First-principles data

crystal, space group, system, theory, surface energy [J m-2]
TeSe, C2, "(100) surface, 16.7 Å film", GGA-PBE, 0.40